Calculated properties

- monoclinic KCu₄AsS₄ [#4], on the r2SCAN structure: HSE06 with spin-orbit coupling theoretical band gap 2.23 eV
- Mn₃Al₂Si₃O₁₂ garnet: r2SCAN+U (remark: in its own antiferromagnetic order) net moment 0.00 μB/atom